Calculated properties

- Rh(CH₂CHCH₂)(CO)₂* + O* → Rh(CO)₂* + CH₂CHCH₂O* on Rh(111): rev-vdW-DF2 (remark: the saddle is only one stage's, and another may be higher; DFT didn't follow the whole path) Rh-C distance in the transition state (breaking bond) 2.67 Å, C-O distance in the transition state (forming bond) 1.43 Å, magnitude of the transition state's imaginary frequency (rigid slab) 126 cm-1, net Bader charge on the adsorbate in the transition state -0.65 e, zero-point correction to the forward barrier -0.05 eV